Simulation summary

* bixbyite In2O3 (space group Ia-3), N on O's site next to Sn on In's site, charge +1, spin 1/2, on the In site with 6 O at a mean 2.18 Å, about C1 symmetry: r²SCAN on HSE06 geometries net spin on all the In atoms 0.00 electrons, net spin on all the N atoms 0.80 electrons, net spin on all the O atoms 0.21 electrons, net spin on all the Sn atoms -0.01 electrons